ScInW2N6 (#6), ε_biax = -3% in the (100) plane by r²SCAN -> E_strained − E_unstrained 17.98 meV/atom, average in-plane stress (σxx + σyy)/2 (tensile > 0) -6.756 GPa
beta-beryllia, uniaxial strain ∥ [001]: +0.5% by PET-MAD-S 1.6 (machine-learned potential) -> E_strained − E_unstrained 0.217 meV/atom, uniaxial normal stress (compression negative) 2.030 GPa
Pd2In3 (P-3m1), -2.4% uniaxial strain along [0001] by MACE-MPA-0 (machine-learned potential) -> E_strained − E_unstrained 5.547 meV/atom, uniaxial normal stress (compression negative) -3.795 GPa
CSi3 (#187), (0001)-plane biaxial strain: +2.25%, cell clamped out of plane by MEAM (force field) -> E_strained − E_unstrained 19.97 meV/atom, average in-plane stress (σxx + σyy)/2 (tensile > 0) 9.091 GPa